When InGaScAlO6 (Cm) is calculated with DFT (r2SCAN) (remark: doubtful: it includes the strain energy of another functional's geometry), the formation energy is -2.64 eV/atom.
We ran DFT-PBE on GaAlSbAs (Pm) and found that its formation energy is -0.26 eV/atom.
When Cd3S2Te (C2/m) is calculated with DFT (r2SCAN), the formation energy is -0.56 eV/atom.
We ran MS2 on Co3Ag3Cu3InPd2 (P3m1) (remark: doubtful: it includes the strain energy of another functional's geometry) and found that its formation energy is 0.15 eV/atom.
We ran SevenNet-0 (machine-learned potential) on CoCu (P63/mmc) and found that its formation energy is 0.14 eV/atom.
We ran DFT-PBEsol on Pb2Si4C5Ge (Cm) and found that its formation energy is 0.52 eV/atom.
We ran PBE+D3 on InGa2N3 (Cmc21) and found that its formation energy is -0.33 eV/atom.
We ran DFT-PBEsol on CoNiGeSi (Pmn21) and found that its formation energy is -0.47 eV/atom.
We ran r2SCAN+D3(BJ) on a 2D sheet of In3Se2S (Cm) (thickness 1 layer) and found that its formation energy is -0.63 eV/atom.
When AuTlI4 (P21/c) is calculated with PET-OMAD-S (machine-learned potential) (remark: doubtful: it includes the strain energy of another functional's geometry), the formation energy is -0.36 eV/atom.
We ran DFT (LDA) on a 2D sheet of 3R-molybdenum diselenide (R3m) (thickness 1 layer) and found that its formation energy is -0.63 eV/atom.
As measured, SiC (F-43m) has a formation enthalpy of -62.7 kJ/mol, or -0.325 eV/atom (3C, 298 K). We ran DFT (LDA) on 3C-silicon carbide (F-43m) and found that its formation energy is -0.28 eV/atom.